When the gas-phase reaction Zn(iPr)2 + H2O → Zn(iPr)(OH) + C3H8 is calculated with ωB97M(2)//PBE0-D3(BJ) (remark: not checked against measurements), the reaction enthalpy at 298 K is -85.5 kJ/mol.
We ran PBEsol (partly with r2SCAN force constants) + T-matrix and Boltzmann transport on F on N's site in wurtzite InN (P63mc) (charge +2, no free-carrier scattering, 1e20 defects/cm³, averaged over directions) (remark: the same calculation in r2SCAN missed its lab check on dopants that give free carriers; the host's gap nearly or wholly closes in this functional) and found that its lattice thermal conductivity at 300 K (with only the defect's mass change) is 112 W/(m K).
When bis(ethylbenzene)molybdenum adsorbed on a full inhibitor layer of 3-hexyne (bound by hexyne → C6H9* + ½ H2; 3.3 per nm²), less one molecule per cell, on bare Mo(110) (1.54 nm² cell, gas at 10 Pa) is calculated with transition-state theory on optB88-vdW//r2SCAN+rVV10 (remark: not checked against measurements; a structure isn't fully relaxed; with estimated vibrations), the log10 of the equilibrium fractional coverage by the intact molecule, ignoring reactions (250 °C) is -5.3.
When a slab model of the antipolar orthorhombic Pbca ZrO2 (100) surface (free-standing, 8 cation layers) (indexed with a = 10.1 Å, b = 5.3 Å, c = 5.1 Å, no adsorbates) is calculated with r2SCAN+rVV10 (remark: not checked against measurements; the k-mesh can miss a band edge), the electron affinity (from the bulk band edge, mean of both faces) is 3.39 eV.
We ran r2SCAN on an O vacancy near the interface of amorphous HfO2 on amorphous In2O3 (0.5 Å into the amorphous In2O3 from interface 2, at a site bonded to 1 Hf + 2 In) (remark: one site in one model; shallow levels aren't counted; a nearby site is lower; a lower state of another sort isn't counted; a lower structure may be missing) and found that its stable charge across the gap of amorphous In2O3 is 2 e.
We ran LAK on r2SCAN geometries on an In atom (neighbours O at 2.04, 2.17, 2.26, 2.28 and 2.29 Å; nearest metal In at 2.99 Å; 2.83 Å from the defect) at an O vacancy holding one H (charge 0; as H on metal; the missing O was bonded to 4 In; nearest metals In at 1.9 Å, In at 2.3 Å, Zn at 2.6 Å, In at 2.8 Å and In at 2.9 Å) in a-InGaZnO (In:Ga:Zn = 10:1:1) (remark: not checked against measurements; a learned potential made the glass; it may ionize in a larger cell; the isotropic part lacks core polarization; this form is never the stable one in HSE06) and found that its isotropic ¹¹⁵In hyperfine coupling is 1354 MHz, its principal ¹¹⁵In hyperfine value (smallest in size) is 1302 MHz, its principal ¹¹⁵In hyperfine value (middle in size) is 1306 MHz and its principal ¹¹⁵In hyperfine value (largest in size) is 1454 MHz.
When the reaction cyclo[CH(SiI)CHCHCHCH]* → (Cp)* + SiI* on Si-terminated NbSi2(10-12) is calculated with rev-vdW-DF2 (remark: this method missed its lab check; the barrier may be too low, as DFT didn't follow the whole path), the activation barrier from the adsorbed reactant is 0.52 eV.
We ran transition-state theory on PBE0-D3(BJ)//ωB97M-V on the gas-phase reaction RhF3 + NH3 → RhF2(NH2) + HF (remark: not checked against measurements; the saddle lies below the separated products; a ground state's spin is unsure; the reactants first form a complex; the barrier from the reactants' complex may be much higher; at the collision or kT/h limit) and found that its log10 of the rate per molecule in s⁻¹ under 100 Pa of the co-reactant (400 °C) is 6.9.
When dissociation of adsorbed cyclo[C(CHC)CHCHCHCH] into cyclo[C(CHC)CCHCHCH]* and H* on Ru(0001) is calculated with harmonic transition-state theory on r2SCAN+rVV10//rev-vdW-DF2 (remark: the same calculation in rev-vdW-DF2 missed its lab check on barriers), the log10 of the forward rate constant in s⁻¹ (200 °C) is 0.8, the log10 of the forward rate constant in s⁻¹ (300 °C) is 3.0, the log10 of the forward rate constant in s⁻¹ (400 °C) is 4.5 and the log10 of the backward rate constant in s⁻¹ (300 °C, per site at unit coverages) is 7.1.
We ran r2SCAN on an O atom (bonded to 3 In and 1 Zn; 3.77 Å from the defect) at interstitial H (charge -1; as H on metal; nearest metals In at 1.9 Å, In at 2.1 Å, In at 2.8 Å, In at 2.8 Å and Zn at 2.9 Å) in low-density amorphous InGaZnO4 (4.75 g/cm³) (remark: such values missed their lab check; a learned potential made the glass; the structure isn't a minimum in HSE06; usually not the lowest form at this charge) and found that its quadrupole coupling C_Q of ¹⁷O is 1.50 MHz and its field-gradient asymmetry η is 0.18.
We ran DD-PBE0 on HSE06 geometries on C on Si's site next to a vacancy of Si in α-quartz SiO2 (P3221) (charge -3, spin 1/2, about C1 symmetry, nucleus: O with 1 Si at 1.58 Å, 2.26 Å from the atom with the most spin) (remark: HSE06, which gave the structure, may spread the hole too far) and found that its isotropic ¹⁷O hyperfine coupling a is -144 MHz, its axial ¹⁷O hyperfine coupling b (A∥ = a + 2b) is -45.5 MHz, its quadrupole coupling eQVzz/h of ¹⁷O is -4.93 MHz and its net spin on the atom (in its Voronoi cell) is 0.283 electrons.
We ran HISS on fluorine substituting for oxygen in amorphous indium gallium zinc oxide (In:Ga:Zn = 3:1:1) (average over sites) (remark: a learned potential made the glass; not checked against measurements; some sites trap no further electrons; some of its traps are shallow in r2SCAN, and may ionise in a larger cell) and found that its transition level below conduction band (+1/-1) is -0.84 eV.
We ran r2SCAN on an In atom (bonded to 4 O; 3.08 Å from the defect) at an O vacancy holding two H (charge 0; as two H on metals; the missing O was bonded to 4 In; nearest metals In at 2.1 Å, In at 2.2 Å, In at 2.7 Å, In at 3.0 Å and In at 3.5 Å) in amorphous In-Zn mixed oxide with a molar In-to-Zn ratio of 2:1 (remark: such values missed their lab check, which had only other elements; a learned potential made the glass; the structure isn't a minimum in HSE06) and found that its quadrupole coupling C_Q of ¹¹⁵In is -232 MHz and its field-gradient asymmetry η is 0.12.
When an In atom (neighbours O at 2.08, 2.14, 2.14, 2.15 and 2.21 Å; nearest metal Zn at 3.12 Å; 4.02 Å from the defect) at an O vacancy (charge +1; the missing O was bonded to 1 Ga and 3 Zn; nearest metals Ga at 1.7 Å, Zn at 1.7 Å, Zn at 2.2 Å, Zn at 2.6 Å and Zn at 2.9 Å) in a-InGaZnO (In:Ga:Zn = 1:1:4) is calculated with LAK on r2SCAN geometries (remark: a learned potential made the glass; this form is never the stable one in HSE06), the net s spin on the atom (in its PAW sphere) is -0.001 electrons, the net p spin on the atom (in its PAW sphere) is -0.001 electrons and the net d spin on the atom (in its PAW sphere) is 0.001 electrons.
We ran ωB97X-D3(BJ) on gaseous RuI2(CO)3⁻ (doublet, anion of: tricarbonyldiiodoruthenium) and found that its Ru-I distance (center to ligand) is 2.699 Å, its shortest Ru-C distance (center to ligand) is 1.875 Å, its longest Ru-C distance (center to ligand) is 1.923 Å, its smallest C-Ru-C angle is 93 degrees, its largest C-Ru-C angle is 97 degrees and its smallest C-Ru-I angle is 85 degrees.
When the gas-phase reaction Hf(OH) → Hf + OH is calculated with ωB97M-V//PBE0-D3(BJ) (remark: not checked against measurements; spin-orbit coupling is treated only roughly), the bond dissociation enthalpy at 298 K is 527.2 kJ/mol, the Gibbs energy of reaction at 298 K and 1 bar is 496 kJ/mol, the Gibbs energy of reaction at 500 K and 1 bar is 474 kJ/mol and the Gibbs energy of reaction at 700 K and 1 bar is 452 kJ/mol.
When the reaction CH3O3S* + H2 → MeSO3H + H* at a full inhibitor layer of methanesulfonic acid (bound by MeSO3H + OH* → CH3SO3* + H2O; 3.6 per nm²) on non-crystalline Al2O3 with 7.2 surface OH groups per square nanometer (in-plane cell area 1.11 nm², pressure of the gas 10 Pa) is calculated with transition-state theory on rev-vdW-DF2//r2SCAN+rVV10 (remark: r2SCAN+rVV10 missed its lab check on layers' densities and losses; a lower path may exist; one patch of a glass that a learned potential made; the loss may only thin the layer; the reference surface relaxed to a lower form; the slab has a lower form), the log10 of the net rate per site in s⁻¹, ignoring competing reactions (150 °C) is -22.8, the log10 of the net rate per site in s⁻¹, ignoring competing reactions (250 °C) is -17.3, the log10 of the net rate per site in s⁻¹, ignoring competing reactions (350 °C) is -14.0 and the log10 of the net rate per site in s⁻¹, ignoring competing reactions (450 °C) is -11.6.
When a Cl atom (bonded to Si of the surface) of reacted SiMe3Cl (split into C3H9Si (on Si) and Cl (on Si)) on clean (010)-oriented NiSi surface (Pnma convention, b shorter than a and c) (areal coverage of 0.89 per square nanometer) is calculated with r2SCAN on r2SCAN+rVV10 geometries (remark: the thin slab distorts; the surface is metastable, as it has a lower form; other products may be lower), the Bader charge of Cl (ground state) is -0.77 e, the Bader charge of Cl (with the core hole, counting its charge) is -0.09 e and the adsorbate's gain of Bader electrons with the core hole (which overstates the charge transfer) is 0.43.
We ran ωB97M-V/SMD//B3LYP-D4 with no outer waters on the aqueous conversion of [Al(C2H3O3)(H2O)4]²⁺ (octahedral, singlet, ligand bound by 1 alcohol OH and 1 carboxyl O, protonated at coordinated alcohol O) to [Al(C2H3O3)(H2O)5]²⁺ (octahedral, singlet, ligand bound by 1 carboxyl O, protonated at alcohol O) (balanced by liquid water; ligand, in any protonation state: glycolate) (remark: not checked against measurements) and found that its standard Gibbs energy change at 25 °C is 25.9 kJ/mol.
When the first intermediate in the aqueous cleavage of the V-O bond of VO(OH)2-OVO(OH)2 (a cluster model of V2O5) by H3PO4 (3 further explicit waters, etchant at 1 mol/L, a path on which the metal first binds the new group; at this point: with the bond whole and a new group other than water on the metal) is calculated with B3LYP-D4/C-PCM, the V-O distance (bond to the leaving group) is 1.825 Å.
When an isolated neutral He–La atom pair (lowest state found, referenced to the free atoms) is calculated with scalar-relativistic PBE0 (remark: not checked against measurements), the interaction energy (0.35 Å apart) is 669.7 eV, the interaction energy (0.4 Å apart) is 485.5 eV, the interaction energy (0.45 Å apart) is 363.4 eV, the interaction energy (0.5 Å apart) is 277.9 eV, the interaction energy (0.6 Å apart) is 167.4 eV and the interaction energy (0.7 Å apart) is 103.1 eV.
When the HF(a) → F(a) + H(a) step on a hexagonal MoSi2(10-11) slab terminated by Si is calculated with harmonic transition-state theory on r2SCAN+rVV10//rev-vdW-DF2 (remark: the same calculation in rev-vdW-DF2 missed its lab check on barriers), the log10 of the forward rate constant in s⁻¹ (200 °C) is 9.0, the log10 of the forward rate constant in s⁻¹ (300 °C) is 9.4, the log10 of the forward rate constant in s⁻¹ (400 °C) is 9.7, the log10 of the backward rate constant in s⁻¹ (300 °C, per site at unit coverages) is -3.8 and the log10 of the reaction probability per collision from the gas (300 °C) is -2.3.
When gaseous RuH (name: ruthenium monohydride) is calculated with ωB97X-D3(BJ), the Hirshfeld charge on the Ru atom is 0.15 e, the Hirshfeld charge on the H atom is -0.15 e, the Hirshfeld spin population on the Ru atom is 3.00 and the Hirshfeld spin population on the H atom is 0.00.
When the gas-phase reaction e + RhClBr → RhBr + Cl⁺ + 2e is calculated with CCSD(T)//ωB97X-D3(BJ) (remark: not checked against measurements), the thermochemical threshold energy at 0 K is 15.98 eV.